When the aqueous [Pd(C₂H₃O₂)(OH)(H₂O)₂] complex (square planar, singlet, ligand bound by 1 carboxyl O; ligand, in any protonation state: acetate) is calculated with ωB97M-V/SMD//B3LYP-D4 with no outer waters, the IAO-derived charge on the palladium atom is 0.98 e, the IAO charge on the ethanoate ligand is -0.60 e, the average net charge per water ligand from IAO population analysis is 0.11 e, the IAO charge on the hydroxide ligand is -0.60 e and the intrinsic atomic orbital (IAO) charge of the most positive hydrogen is 0.445 e.